{"formula": "MoSi2-type OsAl₂(101)/trigonal MgAl₂C₂(0001) heterointerface", "xc": "r2SCAN+rVV10 with HSE06 band edges", "VBM of the film relative to the substrate [eV]": 0.61, "CBM of the film relative to the substrate [eV]": -0.89}
{"formula": "orthorhombic BiVO₄(010)/orthorhombic Si₂N₂O(110) heterointerface", "xc": "r2SCAN+rVV10 with HSE06 band edges", "VBM of the film relative to the substrate [eV]": -0.36, "CBM of the film relative to the substrate [eV]": -3.46}
{"formula": "PbFCl-type LaSF(001)/palmierite-type Ba₃P₂O₈(0001) heterointerface", "xc": "r2SCAN+rVV10 with HSE06 band edges", "VBM of the film relative to the substrate [eV]": -1.24, "CBM of the film relative to the substrate [eV]": -5.94}
{"formula": "hexagonal AgCoO₂(0001)/Ruddlesden-Popper Ba₂ZrS₄(001) heterointerface", "xc": "r2SCAN+rVV10 with HSE06 band edges", "VBM of the film relative to the substrate [eV]": 0.68, "CBM of the film relative to the substrate [eV]": 2.11}
{"formula": "cubic Si(111)/hexagonal InGaO₃(0001) heterointerface", "xc": "r2SCAN+rVV10 with HSE06 band edges", "VBM of the film relative to the substrate [eV]": 2.95, "CBM of the film relative to the substrate [eV]": 0.77}
{"formula": "orthorhombic LaGaO₃(110)/monoclinic Nb₂O₅(100) heterointerface", "xc": "r2SCAN+rVV10 with HSE06 band edges", "VBM of the film relative to the substrate [eV]": -0.33, "CBM of the film relative to the substrate [eV]": 1.07}
{"formula": "SiO₂(100) (I-42d)/tetragonal Ba₄As₂O(001) heterointerface", "xc": "r2SCAN+rVV10 with HSE06 band edges", "VBM of the film relative to the substrate [eV]": -4.80, "CBM of the film relative to the substrate [eV]": 1.89}
{"formula": "orthorhombic KCuO₂(010)/monoclinic SrAl₄O₇(100) heterointerface", "xc": "r2SCAN+rVV10 with HSE06 band edges", "VBM of the film relative to the substrate [eV]": 0.39, "CBM of the film relative to the substrate [eV]": -2.26}
{"formula": "tetragonal ZnSiAs₂(110)/orthorhombic P(010) heterointerface", "xc": "r2SCAN+rVV10 with HSE06 band edges", "VBM of the film relative to the substrate [eV]": -0.77, "CBM of the film relative to the substrate [eV]": 0.53}
{"formula": "cubic YN(100)/cubic SrTiO₃(100) heterointerface", "xc": "r2SCAN+rVV10 with HSE06 band edges", "VBM of the film relative to the substrate [eV]": 1.57, "CBM of the film relative to the substrate [eV]": -0.70}
{"formula": "tetragonal CuInS₂(103)/tetragonal AgGaS₂(103) heterointerface, coincidence cell 2", "xc": "r2SCAN+rVV10 with dielectric-dependent hybrid r2SCAN band edges", "remark": "not checked against measurements", "VBM of the film relative to the substrate [eV]": 0.81, "CBM of the film relative to the substrate [eV]": -0.69}
{"formula": "chalcopyrite MgGeAs₂(110)/tetragonal MgSiAs₂(110) heterointerface", "xc": "r2SCAN+rVV10", "remark": "not checked against measurements", "VBM of the film relative to the substrate [eV]": 0.19, "CBM of the film relative to the substrate [eV]": -0.04}
{"formula": "cubic CdS(110)/rhombohedral Sr₂NI(10-14) heterointerface", "xc": "r2SCAN+rVV10 with HSE06 band edges", "VBM of the film relative to the substrate [eV]": -1.18, "CBM of the film relative to the substrate [eV]": -1.87}
{"formula": "I41/amd ScVO4(100) on I41/amd HfSiO4(100)", "xc": "r2SCAN+rVV10 with HSE06 band edges", "VBM of the film relative to the substrate [eV]": 0.10, "CBM of the film relative to the substrate [eV]": -3.05}
{"formula": "cubic CdTe(111)B/antifluorite Li₂O(111) heterointerface", "xc": "r2SCAN+rVV10 with HSE06 band edges", "VBM of the film relative to the substrate [eV]": 0.64, "CBM of the film relative to the substrate [eV]": -4.73}
{"formula": "Pnma La2TiO5(001) on Fm-3m CaF2(110)", "xc": "r2SCAN+rVV10 with HSE06 band edges", "VBM of the film relative to the substrate [eV]": 2.65, "CBM of the film relative to the substrate [eV]": -1.74}